Na2NiO2 (space group Immm), neutral Na-on-Ni antisite, 35-atom cell | r2SCAN | calculated largest energy gap near the Fermi level: 1.329 eV | calculated E_gap (HOMO-LUMO): 0.017 eV
Ga₅P₂As₂Sb(100) slab (space group #119), d_slab = 4.0 Å | PBEsol | specific surface energy: 0.6 J m⁻²
potassium tetrafluoromanganate(II) (K₂MnF₄) (space group #139), (001) surface plane, d_slab = 6.6 Å | PBEsol | specific surface energy: 0.2 J m⁻²
AlGa₂PAs₂ (space group #156), point defect Cuᵢ×, 24 atoms per supercell | PBEsol (remark: doubtful) | calculated largest energy gap near the Fermi level: 0.431 eV